r2SCAN meta-GGA predicts that MgCu₆Al₂ (C2/c) has an average Bader charge of Mg of 1.58 e, an average Bader charge of Cu of -0.78 e and an average Bader charge of Al of 1.55 e.
r2SCAN meta-GGA gives Ti₂Pd₈P (Immm) an average Bader charge of Ti of 1.59 e, an average Bader charge of Pd of -0.41 e and an average Bader charge of P of 0.10 e.